Relaxed structures from a DFT study of interstitial B near the interface of SiO2 on Si3N4

They can include metastable forms and reference structures, such as a clean host or a free molecule. Learned potentials proposed many of the starting structures, and made any amorphous part.

A periodic cell (BH11N81O75Si97, charge -2, net moment 1 μB), relaxed in r2SCAN:
265
Lattice="11.3 0 0 0 11.3 0 0.0291 0.0511 25.4063" pbc="T T T"
O 6.268 10.141 0.137
O 10.494 10.626 0.234
O 0.824 3.218 0.304
N 1.788 6.465 0.35
Si 6.863 8.627 0.251
Si 3.199 9.694 0.302
Si 9.275 2.05 0.447
O 8.992 5.914 0.393
N 10.7 7.879 0.401
O 4.987 5.915 0.805
N 4.18 8.351 0.82
N 1.647 9.273 0.835
Si 1.621 1.669 0.884
B 10.908 3.008 0.943
Si 6.134 4.798 1.099
N 3.719 11.117 1.103
N 8.091 3.003 1.265
Si 3.494 3.83 1.348
Si 5.462 10.903 1.278
Si 9.99 6.669 1.441
N 6.165 1.042 1.623
O 2.849 2.355 1.63
N 9.102 0.742 1.767
N 5.099 3.559 1.774
N 6.631 7.952 1.825
Si 10.566 11.16 1.801
N 11.179 5.573 2.033
Si 1.509 6.144 1.989
N 0.606 1.002 2.068
Si 7.676 1.534 2.142
N 2.618 4.886 2.326
N 7.131 5.278 2.425
Si 5.033 8.394 2.381
Si 1.292 9.196 2.541
Si 5.455 2.162 2.748
Si 10.851 4.002 2.67
Si 7.96 3.831 2.788
N 10.984 9.824 2.777
N 5.199 10.04 2.792
N 9.161 7.177 2.9
Si 3.761 11 2.921
Si 7.428 6.918 2.959
N 1.531 7.573 3.039
H 10.255 9.157 3.012
N 7.005 2.504 3.468
H 3.591 6.935 3.527
N 2.352 10.208 3.484
N 9.452 3.755 3.626
N 4.295 1.241 3.672
N 0.834 3.367 3.656
N 4.407 7.499 3.707
Si 0.722 1.668 3.797
Si 2.254 4.277 3.886
H 9.743 1.825 4.085
N 10.476 1.188 4.367
Si 9.759 6.795 4.551
N 6.827 7.319 4.556
N 2.441 5.725 4.708
Si 1.4 7.03 4.762
N 1.951 1.134 4.885
N 11.243 6.352 4.931
N 3.341 3.539 4.994
Si 3.501 1.885 5.119
N 8.554 5.566 5.075
Si 1.92 10.708 5.105
H 7.489 2.486 5.204
Si 5.266 7.207 5.169
Si 9.162 4.028 5.363
N 0.361 10.386 5.669
Si 10.326 0.308 5.782
N 9.167 7.874 5.806
N 8.171 2.738 5.931
Si 3.318 5.022 5.938
Si 7.824 6.821 5.883
N 4.892 5.67 6.02
H 10.947 5.04 6.23
N 2.042 7.774 6.22
N 3.175 10.19 6.181
N 8.961 10.708 6.297
H 5.656 10.756 6.277
N 10.343 4.258 6.528
N 5.162 8.307 6.557
N 4.226 1.58 6.66
Si 3.47 8.585 6.825
Si 9.309 9.097 6.906
Si 4.399 11.173 6.892
N 10.811 0.875 7.297
N 2.337 5.218 7.371
Si 5.845 5.286 7.427
N 7.056 6.56 7.378
Si 0.4 10.646 7.377
Si 7.57 2.519 7.523
N 6.148 3.568 7.611
Si 1.921 6.853 7.731
N 7.757 9.203 7.818
Si 8.066 10.933 7.787
N 6.88 0.898 7.893
Si 6.411 8.154 7.866
N 10.795 9.302 7.95
N 1.687 0.197 8.131
Si 4.753 2.589 8.064
Si 10.365 3.804 8.142
N 0.69 3.152 8.228
Si 0.596 1.494 8.443
N 3.264 7.73 8.351
N 9.025 2.743 8.485
Si 2.029 4.087 8.611
N 4.329 10.831 8.603
N 3.361 3.146 8.873
N 4.98 5.557 8.86
N 0.667 7.003 8.927
Si 5.733 0.392 9.194
N 8.953 11.226 9.228
Si 0.302 8.646 9.298
Si 2.699 10.967 9.396
N 10.289 4.911 9.468
Si 4.37 7.027 9.456
N 5.695 8.151 9.485
Si 9.482 1.534 9.647
H 5.331 4.974 9.611
N 5.198 1.894 9.661
N 1.758 9.565 9.864
N 11.165 1.35 10.018
H 9.44 4.828 10.007
N 1.746 4.856 10.14
Si 0.292 5.778 10.147
N 6.504 10.683 10.302
Si 3.661 2.286 10.384
N 2.63 0.933 10.583
Si 8.082 11.238 10.691
Si 5.895 9.175 10.845
N 10.933 8.743 10.879
N 8.428 1.641 10.992
N 3.898 6.508 11.041
H 8.819 7.11 10.989
Si 2.948 5.03 11.335
Si 0.78 1.119 11.497
Si 1.192 9.313 11.462
N 3.695 3.487 11.697
Si 9.996 7.59 11.726
N 11.179 6.286 11.788
N 4.477 9.202 11.911
O 7.042 8.776 11.96
Si 3.762 7.668 12.304
N 0.956 10.769 12.273
N 8.664 10.823 12.274
N 2.043 8.062 12.4
Si 9.001 1.248 12.545
N 10.627 1.675 12.692
O 2.237 5.445 12.757
Si 1.155 6.649 12.896
O 5.596 4.728 12.97
Si 7.411 9.987 13.021
N 6.049 11.091 13.065
Si 4.473 3.553 13.273
N 9.613 8.189 13.296
Si 4.578 10.264 13.324
H 10.16 9.026 13.485
O 3.248 11.149 13.586
O 7.927 1.714 13.709
O 5.295 2.24 13.679
N 4.652 7.066 13.757
Si 1.66 10.822 13.803
Si 6 5.974 13.915
O 7.453 6.76 13.884
Si 6.429 1.169 14.003
Si 0.05 1.952 14.157
O 1.102 3.176 14.287
O 0.809 6.907 14.481
Si 8.411 7.959 14.493
O 3.541 3.799 14.639
O 0.892 0.64 14.653
O 1.446 9.485 14.685
N 7.559 9.456 14.668
N 4.833 9.552 14.914
Si 4.49 7.928 15.243
O 10.228 2.225 15.288
O 6.195 5.189 15.338
Si 1.489 8.059 15.42
O 6.35 0.535 15.517
Si 2.202 3.332 15.464
Si 6.264 10.192 15.652
O 3.007 7.658 15.804
O 9.114 7.739 15.938
O 2.416 1.908 16.286
O 5.572 7.406 16.369
O 1.518 4.381 16.565
Si 6.296 5.985 16.732
Si 10.24 1.988 16.863
O 10.46 5.757 16.868
O 0.794 8.241 16.869
O 8.751 1.515 17.215
Si 9.276 6.79 17.231
O 0.084 0.95 17.314
O 6.138 9.964 17.275
Si 1.693 0.9 17.388
O 7.784 6.136 17.368
Si 0.181 4.66 17.484
O 1.982 10.571 17.486
O 10.576 3.341 17.659
O 5.446 5.11 17.756
Si 1.216 9.247 18.083
O 4.665 2.781 18.457
Si 7.961 1.784 18.582
O 7.265 3.249 18.595
O 9.651 7.53 18.642
O 11.096 9.715 18.724
Si 5.823 10.766 18.655
O 4.369 0.153 18.835
O 6.821 0.701 18.761
O 2.249 1.551 18.773
Si 5.789 3.906 18.761
O 0.52 5.131 18.983
Si 3.802 1.633 19.214
O 2.075 8.376 19.188
Si 9.984 8.854 19.53
O 9.034 1.519 19.752
O 8.572 9.595 19.785
O 6.043 9.828 19.968
O 5.757 4.63 20.199
O 3.831 6.544 20.21
Si 2.502 7.459 20.483
Si 0.742 4.963 20.576
O 1.857 3.806 20.726
O 3.875 2.087 20.762
Si 7.387 9.839 20.88
O 1.323 6.439 20.983
O 10.626 8.727 21.028
Si 4.835 5.606 21.101
Si 8.988 0.984 21.275
O 10.697 4.496 21.409
O 7.685 11.316 21.534
O 10.265 0.047 21.586
Si 3.098 3.245 21.601
O 2.903 8.456 21.707
O 4.005 4.538 21.992
O 5.793 6.544 21.981
O 7.296 8.699 22.027
O 9.005 2.383 22.09
Si 10.858 9.939 22.117
O 1.133 10.243 22.351
Si 10.086 3.503 22.577
O 2.623 2.513 22.921
Si 6.817 7.393 22.891
Si 2.2 9.186 22.959
O 11.262 2.616 23.22
O 8.104 6.472 23.278
O 10.12 9.432 23.456
O 1.482 4.63 23.675
O 9.321 4.293 23.779
O 1.273 8.124 23.769
Si 1.394 2.876 23.93
O 3.676 6.533 24.011
O 3.243 9.79 24.054
N 6.11 7.775 24.401
Si 8.324 5.373 24.466
H 8.817 1.555 24.573
Si 2.519 5.488 24.571
O 1.701 1.349 24.75
O 6.899 4.793 25.011
Si 4.697 7.15 25.142
Si 9.951 9.277 25.054
O 3.343 4.219 25.196
O 8.425 8.918 25.322
Si 1.06 7.97 25.365

A periodic cell (BH11N81O75Si97, charge +3), relaxed in r2SCAN:
265
Lattice="11.3 0 0 0 11.3 0 0.0291 0.0511 25.4063" pbc="T T T"
O 8.347 9.091 0.021
O 6.076 10.206 0.063
Si 6.806 8.739 0.216
N 1.689 6.432 0.296
N 10.601 7.914 0.345
Si 3.104 9.663 0.276
O 10.581 10.661 0.252
O 9.476 5.541 0.372
Si 9.487 2.295 0.549
O 10.746 3.404 0.631
O 5.037 5.95 0.757
N 4.119 8.358 0.788
B 10.521 4.684 0.874
N 1.579 9.224 0.861
Si 2.08 1.272 1.005
Si 6.199 4.859 1.085
N 3.463 11.262 1.083
Si 5.385 11.023 1.228
N 8.187 3.118 1.271
Si 3.579 3.863 1.31
Si 10.01 6.868 1.525
N 6.216 1.084 1.607
N 9.297 0.964 1.739
O 2.88 2.46 1.721
N 5.178 3.597 1.757
N 6.593 8.041 1.807
Si 10.676 11.217 1.8
Si 1.6 6.155 1.938
N 11.139 5.483 1.956
N 0.781 0.957 2.082
Si 7.755 1.612 2.073
N 2.7 4.932 2.29
Si 4.974 8.42 2.334
N 7.19 5.361 2.404
Si 1.249 9.182 2.564
N 10.933 9.795 2.741
N 5.073 10.097 2.655
Si 5.516 2.199 2.768
Si 8.014 3.913 2.83
N 9.117 7.203 2.915
Si 7.353 7.011 2.968
N 1.413 7.513 3.033
Si 3.706 11.026 3.02
N 7.083 2.543 3.434
H 3.612 6.91 3.495
N 2.342 10.137 3.53
Si 10.973 4.593 3.581
N 4.338 1.251 3.681
Si 0.744 1.692 3.741
N 0.888 3.431 3.695
N 9.48 3.842 3.744
N 4.389 7.525 3.677
H 10.59 9.786 3.695
Si 2.399 4.239 3.836
H 9.777 1.888 4.044
N 10.485 1.215 4.313
N 11.146 6.02 4.583
Si 9.635 6.754 4.558
N 6.807 7.433 4.577
N 2.421 5.675 4.69
Si 1.35 6.921 4.739
N 1.967 1.134 4.84
N 3.439 3.532 4.971
Si 3.515 1.872 5.148
N 8.414 5.585 5.072
Si 1.865 10.714 5.129
H 7.432 2.433 5.231
Si 5.224 7.241 5.177
Si 8.991 4.054 5.503
N 0.284 10.403 5.629
Si 10.263 0.345 5.752
N 9.264 7.796 5.849
Si 7.768 6.876 5.928
N 8.078 2.708 5.975
Si 3.302 5.005 5.963
N 4.863 5.681 5.994
N 1.837 7.71 6.194
N 3.066 10.152 6.221
N 8.906 10.705 6.25
H 5.534 10.701 6.372
H 10.707 5.178 6.508
N 5.05 8.301 6.551
N 4.154 1.546 6.694
N 10.104 4.393 6.704
Si 3.343 8.536 6.816
Si 9.281 9.113 6.907
Si 4.279 11.14 6.974
N 10.746 0.897 7.254
N 2.258 5.173 7.343
Si 5.781 5.277 7.434
N 6.988 6.567 7.386
Si 0.323 10.657 7.367
Si 7.459 2.491 7.577
N 6.054 3.551 7.63
N 7.682 9.177 7.72
Si 1.804 6.795 7.752
Si 7.965 10.921 7.751
N 6.773 0.879 7.904
Si 6.319 8.152 7.877
N 10.743 9.3 7.935
N 1.612 0.209 8.119
Si 4.666 2.564 8.111
N 0.567 3.178 8.245
Si 10.232 3.809 8.286
N 3.151 7.686 8.314
Si 0.522 1.512 8.407
N 8.921 2.712 8.513
Si 1.943 4.074 8.634
N 4.204 10.841 8.683
N 4.88 5.55 8.833
N 3.25 3.096 8.878
N 0.545 6.953 8.918
Si 5.649 0.369 9.249
N 8.87 11.181 9.178
Si 0.217 8.614 9.305
Si 2.572 10.967 9.43
Si 4.284 7.019 9.458
N 5.603 8.151 9.463
Si 9.391 1.473 9.62
N 10.201 4.864 9.619
H 5.236 4.979 9.595
N 5.085 1.863 9.706
N 1.675 9.545 9.851
N 11.08 1.273 9.958
H 9.372 4.817 10.195
N 1.703 4.851 10.153
Si 0.232 5.748 10.223
N 6.466 10.639 10.282
Si 3.551 2.3 10.429
N 2.397 0.994 10.646
Si 8.049 11.171 10.688
N 10.886 8.687 10.886
Si 5.857 9.14 10.863
N 8.422 1.575 11
N 3.854 6.495 11.036
H 8.783 7.047 11.041
Si 0.634 0.858 11.383
Si 2.917 5.021 11.364
Si 1.165 9.208 11.468
N 3.664 3.477 11.708
N 11.155 6.259 11.844
Si 9.953 7.544 11.777
O 7.043 8.735 11.923
N 4.454 9.182 11.908
N 8.708 10.744 12.23
Si 3.759 7.641 12.329
N 0.95 10.675 12.271
N 2.025 8.006 12.393
Si 9.079 1.16 12.513
N 10.78 1.596 12.593
O 2.215 5.408 12.783
O 5.61 4.742 12.918
Si 1.139 6.611 12.948
Si 7.441 9.925 13.013
N 6.094 11.056 13.031
Si 4.544 3.534 13.256
N 9.608 8.166 13.328
Si 4.606 10.253 13.323
H 10.188 8.973 13.541
O 3.256 11.139 13.519
O 5.426 2.235 13.568
O 8.055 1.615 13.705
N 4.653 7.052 13.75
Si 1.699 10.741 13.81
Si 6.009 5.957 13.915
O 7.458 6.744 13.9
Si 6.512 1.136 13.969
Si 0.131 1.887 14.132
O 1.255 3.037 14.145
O 0.826 6.874 14.524
Si 8.415 7.93 14.534
O 0.888 0.542 14.632
O 3.63 3.735 14.62
O 1.53 9.411 14.681
N 7.571 9.432 14.659
N 4.84 9.545 14.899
O 10.301 2.237 15.21
Si 4.517 7.914 15.248
O 6.175 5.15 15.326
Si 2.274 3.256 15.403
O 6.379 0.522 15.481
Si 1.535 8.006 15.467
Si 6.283 10.179 15.633
O 3.053 7.608 15.841
O 9.136 7.742 15.966
O 2.448 1.841 16.239
O 5.642 7.401 16.327
O 1.529 4.32 16.428
Si 6.327 5.964 16.712
Si 10.267 1.979 16.799
O 10.516 5.75 16.839
O 0.828 8.215 16.899
O 8.766 1.518 17.114
Si 9.309 6.748 17.224
O 6.163 9.933 17.242
O 0.1 0.93 17.259
O 7.827 6.074 17.328
Si 1.708 0.874 17.369
Si 0.233 4.624 17.392
O 2 10.551 17.495
O 10.604 3.328 17.601
O 5.464 5.149 17.777
Si 1.262 9.224 18.102
O 4.674 2.792 18.399
Si 7.97 1.773 18.481
O 7.279 3.236 18.523
Si 5.837 10.751 18.601
O 6.848 0.677 18.705
O 2.267 1.556 18.742
Si 5.813 3.899 18.718
O 9.681 7.464 18.655
O 4.385 0.141 18.759
O 11.149 9.663 18.779
O 0.684 5.07 18.879
Si 3.834 1.619 19.134
O 2.161 8.358 19.192
Si 10 8.798 19.518
O 9.051 1.51 19.657
O 8.592 9.559 19.75
O 6.04 9.81 19.923
O 5.794 4.563 20.199
O 3.953 6.564 20.302
Si 0.835 4.929 20.465
Si 2.58 7.438 20.468
O 3.96 2.043 20.702
O 1.916 3.764 20.759
Si 7.389 9.827 20.808
O 1.407 6.389 20.94
Si 4.93 5.551 21.125
O 10.589 8.679 21.058
Si 8.976 0.957 21.159
O 10.758 4.468 21.273
O 10.261 0.044 21.517
Si 3.208 3.192 21.535
O 7.685 11.299 21.474
O 2.906 8.444 21.728
O 9.018 2.346 22.011
O 4.061 4.496 22.024
O 7.303 8.696 21.992
O 5.948 6.388 22.083
Si 10.813 9.94 22.064
Si 10.127 3.457 22.382
O 1.084 10.257 22.353
O 2.724 2.43 22.873
Si 6.881 7.421 22.881
Si 2.15 9.195 22.907
O 11.309 2.596 23.086
O 8.249 6.651 23.445
O 10.067 9.504 23.453
O 9.35 4.293 23.579
Si 1.451 2.863 23.722
O 1.228 8.129 23.747
O 1.433 4.55 23.803
O 3.653 6.557 24.005
O 3.139 9.838 24.063
Si 8.43 5.332 24.336
N 6.12 7.837 24.379
Si 2.543 5.474 24.544
H 9.436 1.816 24.605
O 1.566 1.84 25.002
O 7.051 4.899 25.043
Si 9.901 9.4 25.03
Si 4.716 7.18 25.086
O 3.405 4.246 25.174
Si 0.982 7.965 25.312

A periodic cell (BH11N81O75Si97, charge +1, net moment 2 μB), relaxed in r2SCAN:
265
Lattice="11.3 0 0 0 11.3 0 0.0291 0.0511 25.4063" pbc="T T T"
Si 1.004 7.859 0.001
O 8.381 9.063 0.009
O 6.118 10.161 0.073
Si 6.851 8.687 0.221
O 10.6 10.625 0.22
O 8.806 6.093 0.284
Si 3.146 9.635 0.294
N 1.755 6.4 0.427
N 10.66 7.888 0.39
Si 9.552 2.253 0.581
B 11.039 4.474 0.663
O 10.914 3.135 0.775
O 5.069 5.926 0.807
N 4.163 8.343 0.803
N 1.633 9.214 0.887
Si 2.117 1.22 1.013
Si 6.214 4.791 1.073
N 3.517 11.232 1.092
Si 5.44 10.983 1.243
N 8.258 3.096 1.278
Si 3.623 3.803 1.344
Si 9.861 6.71 1.345
N 6.273 1.036 1.628
N 9.318 0.894 1.736
O 2.89 2.412 1.74
N 5.223 3.516 1.749
N 10.966 5.368 1.812
N 6.617 8.01 1.815
Si 10.702 11.17 1.779
N 0.825 0.864 2.088
Si 7.81 1.585 2.077
Si 1.565 6.052 2.09
N 2.835 4.912 2.313
Si 5.008 8.398 2.346
N 7.18 5.299 2.423
Si 1.269 9.179 2.588
N 5.113 10.073 2.678
Si 5.577 2.16 2.78
Si 8.085 3.892 2.822
N 10.972 9.821 2.793
Si 7.381 6.955 2.95
N 9.138 7.178 2.875
H 10.222 9.158 2.956
Si 3.747 11.011 3.026
N 1.416 7.538 3.074
N 7.145 2.51 3.438
Si 11.053 4.636 3.466
H 3.604 6.922 3.494
N 2.376 10.137 3.542
N 4.378 1.234 3.701
Si 0.766 1.669 3.727
N 0.903 3.387 3.665
N 4.396 7.517 3.686
N 9.54 3.846 3.755
Si 2.364 4.273 3.828
H 9.834 1.952 4.079
N 10.508 1.234 4.325
Si 9.638 6.745 4.51
N 11.136 6.021 4.595
N 6.815 7.408 4.567
N 2.435 5.694 4.729
Si 1.333 6.919 4.735
N 1.988 1.121 4.847
N 3.41 3.534 4.987
Si 3.523 1.88 5.137
N 8.426 5.573 5.072
Si 1.882 10.708 5.124
H 7.478 2.44 5.211
Si 5.237 7.219 5.165
Si 9.047 4.052 5.464
Si 10.291 0.329 5.725
N 0.314 10.404 5.653
N 9.262 7.797 5.824
Si 7.784 6.86 5.911
N 8.106 2.722 5.972
Si 3.314 4.992 5.961
N 4.879 5.668 6.008
N 1.837 7.713 6.213
N 3.077 10.15 6.239
N 8.922 10.707 6.245
H 10.799 5.116 6.439
H 5.548 10.694 6.4
N 5.06 8.287 6.549
N 4.166 1.547 6.7
N 10.143 4.39 6.691
Si 3.35 8.528 6.805
Si 9.289 9.107 6.875
Si 4.284 11.142 6.976
N 10.745 0.892 7.254
N 2.281 5.18 7.366
Si 5.801 5.28 7.431
N 7.009 6.569 7.386
Si 0.335 10.661 7.366
Si 7.478 2.503 7.555
N 6.069 3.554 7.639
Si 1.822 6.801 7.748
N 7.694 9.184 7.722
Si 7.987 10.922 7.736
N 6.796 0.887 7.908
Si 6.334 8.152 7.855
N 10.746 9.305 7.939
N 1.619 0.22 8.131
Si 4.678 2.568 8.102
N 0.58 3.183 8.258
Si 10.246 3.826 8.267
N 3.165 7.694 8.325
Si 0.523 1.518 8.389
N 8.931 2.734 8.513
Si 1.956 4.078 8.634
N 4.215 10.853 8.696
N 4.91 5.554 8.844
N 3.265 3.103 8.886
N 0.567 6.961 8.933
Si 5.666 0.383 9.239
N 8.883 11.19 9.177
Si 0.224 8.62 9.295
Si 4.301 7.024 9.447
Si 2.585 10.979 9.428
N 5.621 8.158 9.46
Si 9.402 1.487 9.6
N 10.212 4.876 9.616
H 5.276 4.992 9.605
N 5.1 1.873 9.713
N 1.683 9.558 9.856
N 11.088 1.287 9.957
H 9.391 4.8 10.198
N 1.708 4.851 10.163
Si 0.243 5.757 10.216
N 6.476 10.655 10.287
Si 3.565 2.307 10.425
N 2.41 1.002 10.661
Si 8.06 11.187 10.675
Si 5.868 9.152 10.846
N 10.89 8.698 10.884
N 8.432 1.592 10.988
N 3.864 6.508 11.036
H 8.787 7.055 11.046
Si 0.645 0.876 11.37
Si 2.925 5.034 11.358
Si 1.165 9.225 11.461
N 3.663 3.486 11.716
N 11.163 6.269 11.846
Si 9.963 7.554 11.771
O 7.045 8.754 11.927
N 4.465 9.196 11.906
N 8.711 10.766 12.23
Si 3.76 7.659 12.317
N 0.944 10.69 12.271
N 2.029 8.027 12.395
Si 9.081 1.182 12.498
N 10.784 1.615 12.592
O 2.228 5.427 12.784
O 5.597 4.759 12.927
Si 1.148 6.628 12.942
Si 7.44 9.952 13.003
N 6.091 11.082 13.029
Si 4.526 3.553 13.262
N 9.613 8.178 13.324
Si 4.61 10.268 13.314
H 10.187 8.992 13.528
O 3.261 11.15 13.515
O 5.411 2.26 13.595
O 8.045 1.649 13.683
N 4.65 7.076 13.753
Si 1.7 10.761 13.798
Si 6.002 5.981 13.912
O 7.454 6.765 13.897
Si 6.509 1.162 13.961
Si 0.113 1.902 14.137
O 1.19 3.097 14.201
O 0.836 6.892 14.522
Si 8.413 7.955 14.523
O 0.913 0.578 14.624
O 3.6 3.756 14.624
O 1.524 9.438 14.68
N 7.573 9.458 14.652
N 4.847 9.571 14.9
O 10.249 2.182 15.203
Si 4.517 7.942 15.246
O 6.175 5.175 15.322
Si 2.249 3.296 15.429
O 6.392 0.549 15.476
Si 1.532 8.033 15.463
Si 6.29 10.208 15.633
O 3.052 7.644 15.844
O 9.125 7.772 15.96
O 2.434 1.872 16.244
O 5.642 7.427 16.326
O 1.531 4.357 16.481
Si 6.327 5.989 16.708
Si 10.237 1.989 16.8
O 10.516 5.795 16.839
O 0.809 8.244 16.885
O 8.751 1.535 17.175
Si 9.303 6.786 17.225
O 6.177 9.978 17.247
O 0.088 0.965 17.265
O 7.827 6.096 17.319
Si 1.694 0.9 17.371
Si 0.208 4.657 17.417
O 1.971 10.576 17.493
O 10.565 3.364 17.55
O 5.463 5.168 17.761
Si 1.204 9.26 18.098
O 4.673 2.822 18.375
Si 7.972 1.812 18.552
O 7.274 3.276 18.572
O 9.653 7.509 18.65
Si 5.836 10.793 18.609
O 4.378 0.18 18.725
O 6.838 0.723 18.742
O 2.258 1.585 18.736
Si 5.799 3.934 18.731
O 11.076 9.72 18.723
O 0.576 5.071 18.927
Si 3.828 1.656 19.119
O 2.055 8.396 19.212
Si 9.965 8.848 19.517
O 9.043 1.558 19.734
O 8.555 9.593 19.765
O 6.019 9.863 19.935
O 5.74 4.627 20.19
O 3.79 6.522 20.183
Si 0.748 4.934 20.523
Si 2.474 7.442 20.471
O 3.943 2.091 20.674
O 1.851 3.773 20.742
Si 7.363 9.867 20.84
O 1.296 6.413 20.958
O 10.598 8.719 21.024
Si 4.803 5.601 21.073
Si 8.982 0.996 21.245
O 10.701 4.481 21.363
Si 3.147 3.21 21.522
O 7.677 11.336 21.505
O 10.256 0.052 21.574
O 2.87 8.408 21.734
O 3.991 4.522 21.983
O 5.698 6.583 21.976
O 7.25 8.734 22
O 9.015 2.372 22.109
Si 10.815 9.932 22.098
O 1.089 10.21 22.394
Si 10.093 3.51 22.539
O 2.685 2.399 22.826
Si 6.773 7.419 22.824
Si 2.155 9.144 22.963
O 11.304 2.638 23.177
O 8.036 6.449 23.155
O 10.07 9.429 23.447
O 9.341 4.339 23.735
Si 1.478 2.865 23.763
O 1.527 4.548 23.779
O 1.277 8.074 23.823
O 3.667 6.523 24.061
O 3.175 9.81 24.07
Si 8.273 5.386 24.357
N 6.137 7.791 24.387
H 9.435 1.797 24.632
Si 2.561 5.455 24.647
O 1.658 1.78 24.984
O 6.905 4.727 24.963
Si 9.95 9.324 25.042
Si 4.741 7.139 25.132
O 3.428 4.191 25.206
